{"compound": "NiIrSi2(010) surface", "space_group": "Pmc21, no. 26", "system": "12.0 Å slab", "method": "GGA-PBE", "surface formation energy [J m-2]": 2.59}
{"compound": "ordered Mg0.75Zn0.25O(110) surface", "space_group": "P4/mmm, no. 123", "system": "10.6 Å slab", "method": "GGA-PBEsol", "surface formation energy [J m-2]": 0.94}
{"compound": "D019 trititanium aluminide(0001) surface", "system": "4.6 Å slab", "method": "MACE-MPA-0 (machine-learned potential)", "surface formation energy [J m-2]": 1.75}
{"compound": "ZnWO4 (zinc tungsten oxide)", "space_group": "P2/c, no. 13", "system": "(001) facet, 10.0 Å slab", "method": "PET-OMat-S (machine-learned potential)", "surface formation energy [J m-2]": 1.04}
{"compound": "Ti2LaKO6(100) surface", "space_group": "I-42m, no. 121", "system": "5.5 Å slab", "method": "MACE-MPA-0 (machine-learned potential)", "surface formation energy [J m-2]": 0.65}
{"compound": "MgGeO3 (magnesium metagermanate)", "space_group": "C2/m, no. 12", "system": "(100) facet, 12.4 Å slab", "method": "r²SCAN", "remark": "doubtful: it includes the strain energy of another functional's geometry", "surface formation energy [J m-2]": 0.45}
{"compound": "ordered GaP0.5As0.5(100) surface", "space_group": "P-4m2, no. 115", "system": "17.7 Å slab", "method": "PET-OMat-S (machine-learned potential)", "surface formation energy [J m-2]": 0.62}
{"compound": "RuWO4(100) surface", "space_group": "Cmmm, no. 65", "system": "6.8 Å slab", "method": "GGA-PBEsol", "surface formation energy [J m-2]": 1.27}
{"compound": "Mn2As (dimanganese arsenide)", "space_group": "P4/nmm, no. 129", "system": "(100) facet, 3.6 Å slab", "method": "GGA-PBEsol", "surface formation energy [J m-2]": 1.65}
{"compound": "Mo3Ru3Co", "space_group": "R3m", "system": "(11-20) surface, 6.7 Å film", "method": "GGA-PBEsol", "surface formation energy [J m-2]": 2.84}
{"compound": "CuCo6(11-20) surface", "space_group": "R-3m, no. 166", "system": "4.9 Å slab", "method": "EAM (force field)", "surface formation energy [J m-2]": 2.19}
{"compound": "TiSi2-type titanium digermanide(010) surface", "system": "6.5 Å slab", "method": "PET-OMAD-S (machine-learned potential)", "surface formation energy [J m-2]": 1.52}
{"compound": "FeLaSi(100) surface", "space_group": "P4/nmm, no. 129", "system": "10.1 Å slab", "method": "MACE-MPA-0 (machine-learned potential)", "surface formation energy [J m-2]": 1.16}
{"compound": "vacancy-ordered double perovskite Rb2SnBr6", "space_group": "Fm-3m", "system": "(111) surface, 6.1 Å film", "method": "r²SCAN", "surface formation energy [J m-2]": 0.07}
{"compound": "rocksalt strontium monotelluride(110) surface", "system": "18.7 Å slab", "method": "GGA-PBEsol", "surface formation energy [J m-2]": 0.64}
{"compound": "B3 aluminum monophosphide(110) surface", "system": "11.6 Å slab", "method": "GGA-PBE", "remark": "doubtful: it includes the strain energy of another functional's geometry", "surface formation energy [J m-2]": 0.90}
{"compound": "L12 Ni3Fe", "space_group": "Pm-3m", "system": "(111) surface, 8.2 Å film", "method": "GGA-PBE", "surface formation energy [J m-2]": 1.99}
{"compound": "Li5Mg", "space_group": "P-62m", "system": "(10-10) surface, 13.7 Å film", "method": "MEAM (force field)", "remark": "doubtful", "surface formation energy [J m-2]": 0.38}
{"compound": "Mo2WTa2(100) surface", "space_group": "C2/m, no. 12", "system": "6.5 Å slab", "method": "GGA-PBEsol", "surface formation energy [J m-2]": 3.40}
{"compound": "tetragonal AGS(110) surface", "system": "10.0 Å slab", "method": "rev-vdW-DF2", "remark": "doubtful: it includes the strain energy of another functional's geometry", "surface formation energy [J m-2]": 0.52}
{"compound": "MnSe (manganese monoselenide)", "space_group": "Fm-3m, no. 225", "system": "(001) facet, 7.9 Å slab", "method": "GGA-PBE", "remark": "not the ground state; doubtful: it includes the strain energy of another functional's geometry", "surface formation energy [J m-2]": 0.16}
{"compound": "CuPt-ordered InGaSb2", "space_group": "R3m", "system": "(11-20) surface, 6.8 Å film", "method": "r²SCAN", "surface formation energy [J m-2]": 0.49}
{"compound": "AlGa2As3(100) surface", "space_group": "I-4m2, no. 119", "system": "8.1 Å slab", "method": "GGA-PBE", "surface formation energy [J m-2]": 0.61}
{"compound": "Al3CuNiCo(010) surface", "space_group": "Amm2, no. 38", "system": "6.1 Å slab", "method": "EAM (force field)", "surface formation energy [J m-2]": 1.28}